First-principles data

Rb2AuHCl6 [I4/mmm, no. 139] | r2SCAN+rVV10 | conduction-band density-of-states effective mass 4.2 m_0 | effective conduction band density of states (300 K) 2.2e+20 per cm³ | spacing of the two lowest CBs 4.11 eV | hole eff. mass 1.0 m_0 | hole DOS mass m_dh 6.1 m_0 | 300 K effective density of valence-band states N_V 3.7e+20 per cm³
Y3ONSe2 [C2/m, no. 12] | HSE06 hybrid DFT | theoretical smallest valence-to-conduction band separation at the same k-point 3.04 eV | theoretical SOC-corrected band gap 3.01 eV
Na2GdTbO4 [I-4m2] | r2SCAN meta-GGA | average electron effective mass 0.44 m_0
CrVO4-type TiPO4 | r2SCAN+U | mean-field critical temperature 105 K | Curie–Weiss temperature -105 K | magnon band width 55 meV | speed of the fastest magnons 26 km/s
MnTa2O6 [P-31m, no. 162] | r2SCAN+U | net magnetization 0.00 μB per atom
BaPd5P2 [Immm, no. 71] | r2SCAN meta-GGA | ΔE_f -0.71 eV/atom
CaPdZnSi2 [I-4m2, no. 119] | r2SCAN meta-GGA | shear modulus 54.0 GPa | elastic modulus (E) 137 GPa | ν 0.27 | calculated density 5.14 g/cm^3 | incompressibility K 99.5 GPa | universal anisotropy index A^U 0.19
NiGa [C2/m, no. 12] | r2SCAN meta-GGA | imaginary dielectric function ε_2 (interband only) at 0.5 eV 68 | imaginary dielectric function ε_2 (interband only) at 0.75 eV 45 | imaginary dielectric function ε_2 (interband only) at 1 eV 29 | imaginary dielectric function ε_2 (interband only) at 1.25 eV 22 | imaginary dielectric function ε_2 (interband only) at 1.5 eV 19 | imaginary dielectric function ε_2 (interband only) at 2 eV 12
KCu2F8 [I422] | HSE06 hybrid DFT | largest absolute integrated magnetization in any Cu atomic sphere 0.13 μB
Sc4ZnC2Bi [P-6m2, no. 187] | r2SCAN meta-GGA | incompressibility K 88.6 GPa
BaMg4Pd [Pmma, no. 51] | r2SCAN meta-GGA | unscreened free-carrier plasma energy ħω_p 4.08 eV | lowest of the three principal unscreened plasma energies 2.95 eV | energy of the lowest plasmon mode 8.96 eV | Q_LSP (−ε′/ε″) at 633 nm 0.76 | fraction of incident sunlight absorbed by an opaque specimen 30 % | VLT (10 nm film) 34 %
Rb2Ag3PaBr12 [R-3m] | r2SCAN+rVV10 | average partial charge on rubidium by Bader partitioning 0.91 e | average partial charge on silver by Bader partitioning 0.62 e | average partial charge on protactinium by Bader partitioning 2.43 e | average partial charge on bromine by Bader partitioning -0.51 e
Ti3Mn2Si3 [Cmcm, no. 63] | r2SCAN meta-GGA | V/N 14.4 Å^3/atom
Tl3InSe2 [C2/m] | r2SCAN+rVV10 | number of electrons in occupied 6s states per Tl atom 1.7 | normalized first moment of the occupied Tl 6s projected density of states about E_F -5.73 eV | number of electrons in occupied 6p states per Tl atom 1.2 | number of electrons in occupied 5s states per In atom 1.5 | normalized first moment of the occupied In 5s projected density of states about E_F -4.35 eV | number of electrons in occupied 5p states per In atom 1.4
BaPb5S6 [C2/m, no. 12] | r2SCAN shifted to the HSE06 gap + spin-orbit coupling | n(589 nm) at 49° from the a axis 4.14 | 589 nm refractive index for polarization 30° off the c-axis 4.25 | refractive index n_b at 589 nm 4.36
Ca2CoIr3 [R-3m, no. 166] | r2SCAN meta-GGA | Ca 3d projected DOS at the Fermi level (states/eV per Ca atom) 0.12 | Co 3d projected DOS at the Fermi level (states/eV per Co atom) 1.03 | Ir 5d projected DOS at the Fermi level (states/eV per Ir atom) 0.95
MoMn4SiC [Cmc21] | r2SCAN meta-GGA | average partial charge on molybdenum by Bader partitioning 0.35 e | average partial charge on manganese by Bader partitioning 0.44 e | average partial charge on silicon by Bader partitioning -0.64 e | average partial charge on carbon by Bader partitioning -1.48 e
Ba2GeO2Te2 [P21/m, no. 11] | r2SCAN+rVV10 | shear modulus 22.9 GPa | elastic modulus (E) 57.7 GPa | ν 0.26 | calculated density 5.80 g/cm^3 | incompressibility K 40.2 GPa | universal anisotropy index A^U 0.34
CsK2WF6 [P21/c, no. 14] | r2SCAN+U | number of electrons in occupied 2p states per F atom 5.7 | occupied F 2p band centre relative to the VBM -4.83 eV
Ag3ZrF7 [Cm, no. 8] | r2SCAN meta-GGA | calculated density 5.69 g/cm^3
Pt4GaSb [P4/mmm, no. 123] | r2SCAN meta-GGA | number of electrons in occupied 5s states per Sb atom 1.6 | normalized first moment of the occupied Sb 5s projected density of states about E_F -10.54 eV | number of electrons in occupied 5p states per Sb atom 3.1 | normalized first moment of the occupied Sb 5p projected density of states about E_F -5.09 eV
VMoO2 [Pc, no. 7] | r2SCAN+U | V/N 12.6 Å^3/atom
SrPd4SnAs2 [P4/mmm] | r2SCAN meta-GGA | mean atoms-in-molecules (AIM) basin volume for Sr 17.9 Å^3 | mean atoms-in-molecules (AIM) basin volume for Pd 20.0 Å^3 | mean atoms-in-molecules (AIM) basin volume for Sn 17.5 Å^3 | mean atoms-in-molecules (AIM) basin volume for As 20.7 Å^3
La8RuZn2 [C2/m, no. 12] | r2SCAN meta-GGA | imaginary dielectric function ε_2 (interband only) at 3 eV 11 | imaginary dielectric function ε_2 (interband only) at 5 eV 4.9